Within r²SCAN, monoclinic Pt5SbSe3 in No. 4 is found to have a computed VBM–CBM gap of 0.0 eV.